Formula; Space group; Case; Method; Remark; Result
ordered Mg0.5Zn0.5O; Pmc21; W_Mg defect, chemically ordered alloy; r2SCAN with HSE06 band edges; "spin-orbit coupling matters here, and is left out; less sure for a partly filled d or f shell; the host's gap may be too narrow"; "(2+/+) level relative to the valence band maximum 3.46 eV; (2+/+) level's depth below the conduction band minimum 0.41 eV; (+/0) level relative to the valence band maximum 3.84 eV; (+/0) level's depth below the conduction band minimum 0.02 eV"
4H-silicon carbide; -; P_Si-C_i, charge-state-specific ground-state geometry; HSE06 hybrid DFT; not checked against measurements; "(0/-) level relative to the valence band maximum 2.01 eV; pressure derivative of the (0/-1) level position above the valence-band maximum 3 meV/GPa; rate of change with pressure of E_C − E_T for the (0/-1) level -1 meV/GPa"